Calculated properties

monoclinic Sn₂Ba₂Sb₂P in C2/m by r2SCAN+rVV10 => volume per atom 32.9 Å3/atom
monoclinic C₁₂H₈Br₂O₄S₂ in C2/c by r2SCAN+rVV10 shifted to the HSE06 gap => RI (long-wavelength limit) 1.93, ε_∞ 3.74, n at 589 nm 2.06, static electronic birefringence 0.136, birefringence Δn at 589 nm 0.182, Abbe value 7.0
rhombohedral VAlMg₂O₆ in R3 by r2SCAN shifted to the HSE06 gap => RI (long-wavelength limit) 2.19, ε_∞ 4.78, n at 589 nm 2.31, static electronic birefringence 0.042, birefringence Δn at 589 nm 0.050, Abbe value 12
tetragonal PdVZr₂N in P4/mmm by r2SCAN => resistivity × MFP, worst axis 44.4 ×10⁻¹⁶ Ω m²
CaAg4In8 in I4/mmm by r2SCAN => real part of the dielectric constant at a wavelength of 633 nm -24, ε_2 at 633 nm 24
TlNiCo3O8 in C2/m by r2SCAN+U => mean net atomic charge of Tl from Bader analysis 1.62 e, mean net atomic charge of Ni from Bader analysis 1.48 e, mean net atomic charge of Co from Bader analysis 1.55 e, mean net atomic charge of O from Bader analysis -0.97 e
orthorhombic CoZr₂Ge in Pmn2₁ by r2SCAN => volume per atom 17.9 Å3/atom
monoclinic MgKCsBr₄ in P2₁/m by r2SCAN+rVV10 => nearest-neighbour bond length d(Mg–Br) 2.47 angstrom, nearest-neighbour bond length d(K–Br) 3.31 angstrom, nearest-neighbour bond length d(Cs–Br) 3.52 angstrom
tetragonal Sn₃GaPd₄Ca₂ in P4̄m2 by r2SCAN => elastic shear modulus 14.8 GPa, elastic modulus 42.0 GPa, negative ratio of transverse to axial strain 0.42, theoretical density 7.22 g/cm^3, bulk modulus B 77.4 GPa, elastic anisotropy index Aᵁ 1.9
CrNi14Ir in Amm2 by r2SCAN => average Bader volume of Cr 9.3 Å3, average Bader volume of Ni 10.7 Å3, average Bader volume of Ir 16.2 Å3
trigonal RhNiCsF₆ in P312 by r2SCAN+U => nearest-neighbour bond length d(Rh–F) 1.99 angstrom, nearest-neighbour bond length d(Ni–F) 2.02 angstrom, nearest-neighbour bond length d(Cs–F) 2.95 angstrom
orthorhombic IrNiKF₆ in Imma by r2SCAN+U => Néel temperature T_N 15 K, T_MF 32 K, Θ_CW -24 K, energy width of the spin-wave spectrum 9.4 meV, maximum magnon velocity 4.3 km/s, slowest spin-wave velocity v_sw 1.5 km/s
orthorhombic PuLiCsTe₃ in Cmcm by r2SCAN+rVV10 => hole mass parallel to the c-axis 0.87 m_e, a-axis hole mass m_h,a 3.3 m_e
monoclinic VOBrCl in C2 by r2SCAN+U+rVV10 => m_h* (∥ b) 3.6 m_e, m_h* (3° from a) 7.0 m_e, m_h at 3° to the (001) plane normal 19 m_e
trigonal Al₂Pd₄Sc₃ in P3̄m1 by r2SCAN => reflectivity at 450 nm 38 %, reflectivity at 550 nm 43 %, reflectivity at 633 nm 53 %, reflectivity at 650 nm 54 %
Sr2CuAl7 in P-4m2 by r2SCAN => unscreened intraband plasma energy 4.09 eV, minimum unscreened ħω_p over polarizations 1.93 eV, energy of the lowest-lying plasmon 12.88 eV, solar absorptance of an opaque sample 40 %, VLT (10 nm film) 17 %, hyperbolic window width 0.00 eV
monoclinic Ir₃Rh₇ in C2/m by r2SCAN => volume per atom 13.8 Å3/atom
monoclinic Li₆Ge₂O₇ in P2₁/c by r2SCAN => elastic shear modulus 44.2 GPa, elastic modulus 112 GPa, negative ratio of transverse to axial strain 0.27, theoretical density 3.31 g/cm^3, bulk modulus B 81.5 GPa, elastic anisotropy index Aᵁ 0.34
monoclinic Pd₃NiK₃O₈ in C2/m by r2SCAN+U => volume per atom 13.4 Å3/atom
Ti6AlBi2 in P-62m by r2SCAN => reflectivity at 450 nm 50 %, reflectivity at 550 nm 46 %, reflectivity at 633 nm 49 %, reflectivity at 650 nm 50 %
monoclinic WBaTeO₅F₂ in P2₁/c by r2SCAN => electric field gradient V_zz at Te -49.3 ×10²¹ V/m², electric field gradient asymmetry η at the tellurium nucleus 0.02
monoclinic PaLi₂Cs₂Te₄ in C2/m by r2SCAN+rVV10 => Li quadrupolar coupling magnitude 0.034 MHz, highest NQR transition frequency for Li 0.018 MHz
tetragonal Al₂PtNiCo₂Mn₂ in P4̄m2 by r2SCAN => ε″ (interband, 3 eV) 15, ε″ (interband, 5 eV) 7.3
monoclinic RuBr₄ in P2/m by r2SCAN+rVV10 => volume per atom 27.1 Å3/atom